Calculated properties

Crystal; Symmetry; System; Functional; Remark; Result
magnesium oxide; Fm-3m; titanium incorporated on the magnesium sublattice (TiMg), defect charge +2, carrier-phonon scattering not included; PBEsol (partly with r2SCAN force constants) + T-matrix and Boltzmann transport; "the same calculation in r2SCAN missed its lab check on dopants that give free carriers; the defect's scattering is probably a little low"; "lattice thermal conductivity κ_L (300 K, 1e17 defects/cm³) 54.2 W m⁻¹ K⁻¹; κ_ph (T = 300 K, n_def = 1 × 10¹⁸ cm⁻³) 54.1 W m⁻¹ K⁻¹; phononic thermal conductivity at room temperature with 1 × 10¹⁹ defects per cubic centimetre 52.7 W m⁻¹ K⁻¹; lattice thermal conductivity (LTC) with 1 × 10^20 defects/cm^3 at room temperature 43.4 W m⁻¹ K⁻¹; phonon thermal conductivity at room temperature and a defect density of 1 × 10²¹ cm⁻³ 24.9 W m⁻¹ K⁻¹"
H-terminated Co(0001) with one H atom in every fcc hollow; -; "reaction SiMe3(NMe2) → C5H14NSi* + H* (by C-H scission; SiMe3(NMe2) = (dimethylamino)trimethylsilane), 0.84 nm² supercell"; r2SCAN+rVV10; this method missed its lab check on barriers; "transition-state energy relative to the adsorbed state 1.98 eV; energy of the transition state with respect to the separated reactants 1.34 eV"
amorphous InGaZnO4 containing an O_i defect; -; site with a peroxide configuration at q = 0, O–Ga = 1.91 Å and O–In = 2.13 Å on one O, O–In = 2.19 and 2.33 Å on the other, E_F at the CBM, referenced to ½O2; HISS; "a learned potential made the glass; not checked against measurements, and a related check on crystals missed; one site in one model; includes a lasting rearrangement of the glass"; formation energy at charge -2 -2.00 eV
Si-Si bond breaking by aqueous HF in the presence of acetic acid for silicon modeled as a Si(SiH3)(OH)2-SiH3 cluster; -; 3 extra explicit H2O, [preassociated etchant] = 1 M, associative mechanism; ωB97M-V/SMD//B3LYP-D4; this method missed its lab check; "ΔG‡ at 25 °C (maximum rise in G from the reactants or any prior minimum) 66.8 kJ/mol; common logarithm of the transition-state theory (TST) rate per bond per second with 1 molar pre-associated etchant at 25 °C 1.1"
tetragonal P42/nmc Hf0.5Zr0.5O2 with Y substituting 6.25% of the cation sites and charge-compensating vacancies on 1.56% of the O sites; -; 0% biaxial strain relative to the polar phase's (001) plane, lowest-energy orientation for this phase, one Hf15Zr15Y2O63 SQS cell; r2SCAN+rVV10; the tetragonal cell is distorted, and is tetragonal only on average; "effective coordination number (ECN) of Y 7.5; mean bond length around Y 2.316 angstrom; effective coordination number (ECN) of Hf 6.4; mean bond length around Hf 2.124 angstrom; effective coordination number (ECN) of Zr 6.6; mean bond length around Zr 2.150 angstrom"
(101) surface of α-cristobalite SiO2 with 4.9 Q³ silanols/nm²; -; "band of the Hf-O stretch of OH bonded to Hf (mixed with the bend of OH bonded to Hf; the 2nd highest in wavenumber of 3 such; one mode per cell) at the reacting site before the step Hf-O-H* + ZrCl4 → Hf-O-ZrCl3* + HCl (earlier: HfCl4 binds at O-H and loses Cl as HCl, then H2O replaces the grafted group's Cl with OH, releasing HCl (three times)), cell area 1.6 nm²"; GGA-PBEsol; -; average length of the bonds undergoing the stretching vibration 1.989 angstrom
gas-phase electron-impact dissociative ionization LaH2(NH2) + e⁻ → H⁺ + LaH(NH2) + 2e⁻; -; -; CCSD(T)//ωB97X-D3(BJ); not checked against measurements; 0 K thermochemical limit for the reaction 16.53 eV
the gas-phase reaction SeH(OMe) → Se + MeOH; -; -; CCSD(T)//PBE0-D3(BJ); not checked against measurements; 298 K reaction enthalpy 87.4 kJ/mol
CH3C(O)CHC(CH2)O(a) → CH2C(O)CHC(CH2)O(a) + H(a) on the Rh(211) facet; -; -; RPBE//rev-vdW-DF2; not checked against measurements; ΔE_rxn (species adsorbed separately) 0.18 eV
the reaction cyclo[CH(SiCl)CHCHCHCH]* → (Cp)* + SiCl* on Si-terminated tetragonal MoSi2(112); -; -; rev-vdW-DF2; -; "silicon-carbon distance in the activated complex (bond being broken) 2.31 angstrom; transition-state imaginary-mode wavenumber with immobile slab atoms, sign dropped 222 cm⁻¹; net QTAIM charge on the adsorbate in the transition state -1.57 e; zero-point energy correction to the forward activation energy -0.07 eV"
a free-standing (011) film of 8 cation layers cut from monoclinic (P21/c) HfO2; -; 1×2 cell, bare; r2SCAN+rVV10; not checked against measurements; "⟨q_Bader⟩ of cations in cation layer 1 (surface layer = 1, average of both faces) 2.58 e; ⟨q_Bader⟩ of cations in cation layer 2 (surface layer = 1, average of both faces) 2.64 e; ⟨q_Bader⟩ of cations in cation layer 3 (surface layer = 1, average of both faces) 2.65 e; ⟨q_Bader⟩ of cations in cation layer 4 (surface layer = 1, average of both faces) 2.65 e"
diamond cubic silicon; -; vanadium in an interstitial position, charge-state-specific ground-state geometry; r²SCAN; -; "defect relaxation volume in charge state +2 at E_F = E_VBM 7.7 Å³; trace of the relaxation volume tensor for q = +2, E_F at the CBM 2.0 Å³; slope of defect formation energy vs. (001) biaxial tensile strain, charge state +2, Fermi level at VBM -59 meV/%; formation energy change per unit tensile strain under [110] uniaxial stress, q = +2, E_F at the valence band maximum -28 meV/%"
Ge–Si bond cleavage in GeH2(SiH3)-SiH3 (SiGe cluster model) by HO2⁻ in aqueous solution with the anion's O–O bond left intact; -; direct mechanism with no adduct intermediate, 3 additional explicit waters, etchant concentration 1 mol/L; PBE0-D3(BJ)/SMD//B3LYP-D4; "this method missed its lab check; rough, as its top isn't a saddle; ωB97M-V's barriers for Ge and SiGe are far above those from measured etch rates"; "ΔG‡ at 25 °C (maximum rise in G from the reactants or any prior minimum) 125.4 kJ/mol; log10(k_Eyring/s⁻¹) per bond at 25 °C with 1 mol/L etchant -9.2"
clean (0001) facet of Ru; -; "reaction HfCp(NMe2)3 → C11H22HfN3* + H* (by C-H scission; HfCp(NMe2)3 = (cyclopentadienyl)tris(dimethylamido)hafnium) at a full inhibitor layer of diethyl sulfide (bound by Et2S → C2H5S* + C2H5*; 2.5 per nm²), less one molecule per cell,, 1.57 nm² slab cell, gas phase at 10 Pa"; transition-state theory on rev-vdW-DF2//r2SCAN+rVV10; "not checked against measurements; assumes that the H is carried off; with estimated vibrations"; "log10(r_net / s⁻¹) per site at 150 °C, competing reactions neglected 3.2; log10(r_net / s⁻¹) per site at 250 °C, competing reactions neglected 1.4; log10(r_net / s⁻¹) per site at 350 °C, competing reactions neglected 0.1"
gas-phase dissociative ionization e⁻ + GeMe(CF3) → Ge(CF3) + CH3⁺ + 2 e⁻; -; -; r2SCAN-D4//ωB97X-D3(BJ); not checked against measurements; 0 K thermochemical limit for the reaction 12.80 eV
free-standing ZrO2 slab (parent phase: polar orthorhombic Pca21, orientation: (011), cation layers: 8); -; top and bottom surfaces each with 3 NH replacing oxygen per 38 Å² cell, polar direction c; PBEsol on r2SCAN+rVV10 geometries; not checked against measurements; parent-crystal ΔE vs. bulk monoclinic (P21/c) 52.3 meV per cation
amorphous In-Ga-Zn oxide (In:Ga:Zn = 1:2:1); -; "O atom (bonded to 1 In, 1 Ga and 1 Zn; to 1 In, 1 Ga and 2 Zn without the defect; 3.18 Å from the defect) at an O vacancy (charge +2; the missing O was bonded to 1 In and 2 Ga; nearest metals Ga at 2.1 Å, In at 2.4 Å, Ga at 2.5 Å, Ga at 3.2 Å and Ga at 3.4 Å)"; r²SCAN; "not checked against measurements; a learned potential made the glass; without the cell's charged background, about 0.2 eV higher per unit of positive charge; with the core hole its sign may differ"; "initial-state O 1s core-level binding energy shift relative to the O average in the defect-free film 0.48 eV; ΔE_B(O 1s, initial state) with respect to the same site in the defect-free cell 0.27 eV"
one Zr atom on suspended single-layer 1T-HfS2 with a closest-spaced pair of V_S, one per face; -; -; rev-vdW-DF2 on r2SCAN+rVV10 geometries; "not checked against measurements; a trap on the path costs more to leave"; penetration barrier through the sheet from the landing site 1.58 eV
pristine β-Si3N4(0001); -; N atom (bonded to 2 C, and to Si of the surface) of intact adsorbed pyridine, adsorbed at a surface density of 0.67 × 10¹⁴ per cm²; PBEsol ΔSCF on r2SCAN+rVV10 geometries; "its lab check passed, but had no case like this; the surface is metastable, as it has a lower form"; "binding energy E_b of the nitrogen 1s level with respect to the vacuum level of the surface without adsorbates (calibrated to one measured line) 403.85 eV; E_B(N 1s) − E_B(substrate N 1s) 1.04 eV"
non-crystalline In-Zn oxide of metal composition In:Zn = 1:5; -; "O atom (neighbours Zn at 2.01 Å (which has 4 O), Zn at 2.02 Å (4 O), In at 2.06 Å (4 O), Zn at 2.07 Å (4 O); 2.97 Å from the defect) at an O vacancy (charge +1; the missing O was bonded to 2 In and 2 Zn; nearest metals Zn at 2.0 Å, In at 2.3 Å, Zn at 2.5 Å, In at 2.9 Å and Zn at 3.3 Å)"; HSE06 on r2SCAN geometries; "a learned potential made the glass; it may ionize in a larger cell; this form is never the stable one in HSE06"; "s-projected atomic spin population (PAW sphere) 0.011 electrons; on-site p spin magnetisation within the PAW radius 0.064 electrons"
polar orthorhombic (Pca21) ZrO2 with 12.5% Si on the cation sites, the dopants filling adjacent cation planes in turn, normal to the a axis; -; zero stress, Zr28Si4O64 supercell, single domain, axis 1 ∥ long axis, axis 3 ∥ P (fluorite reference); r²SCAN; "not checked against measurements; functionals disagree widely"; "piezoelectric strain coefficient d33 -2.1 pm/V; d33,f with in-plane substrate clamping, along c -3.50 pm/V"
the aqueous cleavage of the Si-N bond of Si(NH2)2F-NHSiH3 (a cluster model of silicon nitride) by HF with H3PO4; -; 3 further explicit waters, etchant at 1 mol/L, its parts already together, associative path; ωB97M-V/C-PCM//B3LYP-D4; this method missed its lab check; "Gibbs free energy of association of the separated reactants into the reactant complex at 25 °C 13.1 kJ/mol; first transition-state free energy referenced to the reactants at infinite separation (silicon–fluorine bond formation, 25 °C) 26.0 kJ/mol; Gibbs free energy at 25 °C of adduct intermediate Int1 referenced to the infinitely separated reactants -53.5 kJ/mol; ΔG(separated reactants → adduct Int2) at 25 °C -61.5 kJ/mol; free energy of the Si–O bond-forming transition state TS3 relative to the isolated reactants at 25 °C -33.9 kJ/mol; free energy of adduct intermediate IM3 with respect to the isolated reactants at 25 °C -64.7 kJ/mol"
the aqueous cleavage of the Zr-O bond of Zr(OH)3-OZr(OH)3 (a cluster model of ZrO2) by HO2⁻ (keeping its O-O bond); -; 3 further explicit waters, etchant at 1 mol/L, a path on which the metal first binds the new group; ωB97M-V/SMD//B3LYP-D4; "this method missed its lab check; no saddle was found, so a constrained structure stands in for it; includes the metal's uptake of water; the metal may hold too few waters; forms with a further bridge, which can be much lower, were left out"; first transition-state free energy referenced to the reactants at infinite separation (zirconium–oxygen bond formation, 25 °C) -66.8 kJ/mol
H_i near the a-HfO2/a-InGaZnO4 interface; -; depth of 5.2 Å in amorphous HfO2 from interface 1, 1 O neighbor(s) in charge state +1, 2 Hf neighbor(s) in charge state -1, E_F = E_VBM of a-InGaZnO4, referenced to molecular H2; HISS; "one site in one model; not checked against measurements"; formation energy of the defect with charge q = +1 -4.86 eV